According to r2SCAN+U shifted to the HSE06 gap, monoclinic Sr₃NiInO₆ (space group C2/c) has a refractive index (589 nm, 9° from c) of 2.00, a refractive index nb at 589 nm of 2.11 and a refractive index at 589 nm nearly parallel to a* of 2.26.